crystal  space group  method  remark  result
NbAuIn2  P4/mmm  MACE-MPA-0 (machine-learned potential)  -  cell volume per atom 19.6 Å³ per atom
TaV2SiC4  P3m1  HSE06  without LO-TO splitting  highest optical phonon frequency at Γ 765 cm^-1
MgBeGe2As4  I-4  HSE06  -  conduction-band effective mass 0.21 m₀
Sr2Au  Pnnm  r2SCAN  -  cell volume per atom 41.5 Å³ per atom